Simulation summary

Compound	System	Functional	Remark	Local s spin magnetization inside the PAW sphere [electrons]	α minus β p-electron population in the atom's PAW sphere [electrons]	d component of the site-projected spin magnetisation (PAW sphere) [electrons]
amorphous InGaZnO4 (a-InGaZnO4)	Ga atom (neighbours O at 1.84, 1.84 and 1.88 Å; nearest metal Zn at 2.93 Å; 1.91 Å from the defect) with the most spin in its sphere at an O vacancy (charge +1; the missing O was bonded to 1 In, 1 Ga and 2 Zn; nearest metals Ga at 1.9 Å, Zn at 2.3 Å, In at 2.4 Å, Zn at 2.4 Å and In at 3.6 Å)	LAK on r²SCAN geometries	a learned potential made the glass; it may ionize in a larger cell; this form is never the stable one in HSE06	0.128	0.110	0.002